According to r2SCAN molecular dynamics, a recoiling O atom in InGaZnO4 (layered, Ga/Zn-ordered structure, axes b < a < c, bonded to 1 Ga and 3 In, 182-atom cell at 0 K, kicked along [-1 0.76 0.51], 20° from pointing at a bonded neighbour, on a line that passes 0.8 Å from the In atom 2.1 Å ahead) (remark: this method missed its lab check in oxides; may be off, as a trajectory didn't conserve energy well; may depend on the k-points and the cell's size) has a threshold displacement energy for any permanent damage of 28.4 eV and an Ed (Frenkel defect, not necessarily of the primary knock-on atom) of 28.4 eV.